DFT results

CuNi4AlP (space group P4/mmm); r2SCAN; E_form -0.47 eV/atom
hexagonal HfCu2Al (space group P6_3/mmc, hexagonal); SevenNet-0 (machine-learned potential); E_form -0.34 eV/atom
orthorhombic B5PAs2Sb2 (space group Imm2, orthorhombic); vdW-DF2 (remark: doubtful: it includes the strain energy of another functional's geometry); E_form 0.23 eV/atom
trigonal Li2CaSe2 (space group P-3m1, trigonal); PET-OMat-S (machine-learned potential); E_form -1.57 eV/atom
tetragonal Cs2HgPbSe4 (space group I-4, tetragonal); LDA; E_form -0.63 eV/atom
Cs2AgI (space group P4/mmm); r2SCAN; E_form -0.89 eV/atom
rhombohedral GaZrCN (space group R3m, rhombohedral); RPA@r²SCAN; E_form -0.43 eV/atom
orthorhombic Nb2Mo4RhPt (space group Pmmm, orthorhombic); HSE06 (remark: doubtful: it includes the strain energy of another functional's geometry); E_form -0.13 eV/atom
GaB2As2Sb (space group Imm2); r²SCAN+rVV10 (remark: doubtful: it includes the strain energy of another functional's geometry); E_form 0.09 eV/atom
monoclinic HfTiTe6 (space group Pm, monoclinic); r²SCAN+D3(BJ)-ATM; E_form -0.66 eV/atom
monoclinic Sn3Se4Te2 (space group C2/m, monoclinic); optB88-vdW; E_form -0.22 eV/atom
orthorhombic Mg2CuZnO4 (space group Pmm2, orthorhombic); r²SCAN+rVV10; E_form -1.96 eV/atom
trigonal BeZn3S3Te (space group P3m1, trigonal); r²SCAN+rVV10; E_form -0.84 eV/atom
triclinic Cd2Mg3ZnO6 (space group P1, triclinic); r2SCAN; E_form -2.07 eV/atom
MgPd2Cu (space group P4/mmm); PET-OMAD-S (machine-learned potential) (remark: doubtful: it relaxed to a cell whose proportions differ from the given one's by over 8%); E_form -0.46 eV/atom
hexagonal Ta2CSb (space group P6_3/mmc, hexagonal); LDA; E_form -0.38 eV/atom
tetragonal CuGa2S4 (space group I-4, tetragonal); r²SCAN+rVV10 (remark: doubtful: it includes the strain energy of another functional's geometry); E_form -0.69 eV/atom
tetragonal InGa2AlAs4 (space group I-42m, tetragonal); r²SCAN+SOC; E_form -0.47 eV/atom
orthorhombic Al5N2As3 (space group Imm2, orthorhombic); LDA; E_form -0.76 eV/atom
rhombohedral InFeNAs (space group R3m, rhombohedral); MACE-MPA-0 (machine-learned potential); E_form 0.20 eV/atom
monoclinic W2SnSe5Te (space group Cm, monoclinic); LDA (remark: doubtful: it includes the strain energy of another functional's geometry); E_form -0.26 eV/atom
CaZrO3 (space group R-3); MS-PBEl; E_form -3.29 eV/atom; vs expt.: CaZrO3 (Pnma): formation enthalpy -1766.9 kJ/mol (298 K)
TiPdGe (space group P63/mmc); HSE06 (remark: doubtful: it includes the strain energy of another functional's geometry); E_form -0.71 eV/atom
monoclinic dinickel boride (space group C2/m, monoclinic); WC (remark: doubtful: it includes the strain energy of another functional's geometry); E_form -0.36 eV/atom; vs expt.: Ni2B (tetragonal, I4/mcm): formation enthalpy -63.8 kJ/mol (298 K)